K2UO4 (space group #139), Pu atom occupying a U lattice site, 1 in 5 / r2SCAN0 / calculated energy separation between the highest filled and lowest empty states 3.987 eV / net μ_spin per cell 2 μB / highest spin moment of any atom 1.843 μB